DFT results

DFT (PBEsol) run on CoFe3Ni6Pd2 (Pm, monoclinic), Cu_{Fe} center (next to 9 Ni and 3 Pd), 1 in every 6 substituted finished: N(E) within ~0.4 eV of EF = 0.844 states/eV per atom, degree of spin polarisation around EF = -50.23 %, M_tot per cell = 25.88 Bohr magnetons, largest local magnetic moment (spin contribution) = 2.906 Bohr magnetons
DFT (r2SCAN) run on C3Hf7 (R-3m, rhombohedral), Nb_{Hf} center (site 2 of 4), 1 in every 28 substituted finished: N(E) within ~0.4 eV of EF = 0.535 states/eV per atom
MGGAC run on C2Hf3Sn MAX phase finished: N(E) within ~0.4 eV of EF = 0.241 states/eV per atom
BLYP run on Fe5Si3 (P63/mcm), Rh substituting for Si, 16.7% Rh finished: N(E) within ~0.4 eV of EF = 0.886 states/eV per atom, degree of spin polarisation around EF = -37.27 %, M_tot per cell = 19.59 Bohr magnetons, largest local magnetic moment (spin contribution) = 2.584 Bohr magnetons